Calculated properties

r²SCAN+rVV10 gives a surface Al atom (bonded to 6 Ru and 3 Al, and to Cl of the adsorbate; level with the adsorbate-free surface's top heavy atom) beside reacted AlCl3 (split into AlCl2 (on Ru) and Cl (on Al and Ru)) on clean (110)-oriented RuAl surface (θ = 1.00 nm⁻²) (remark: other products may be lower) a shortest bond length Al-Ru of 2.52 Å, a longest bond length Al-Ru of 2.69 Å, a shortest bond length Al-Al of 2.85 Å, a longest bond length Al-Al of 3.01 Å and a bond length Al-Cl (to the adsorbate) of 2.42 Å.